DFT results

An Au atom occupying a Ta lattice site (Au_Ta) in LiNbO3-type LiO3Ta was studied in hybrid DFT (HSE06), where its d_min(Au–O), q = -2 equals 1.98 Å, its Au displacement from the ideal lattice site, charge state -2 equals 0.07 Å, its d_min(Au–O), q = -3 equals 2.10 Å, its Au displacement from the ideal lattice site, charge state -3 equals 0.03 Å, its d_min(Au–O), q = -4 equals 2.00 Å and its Au displacement from the ideal lattice site, charge state -4 equals 1.00 Å.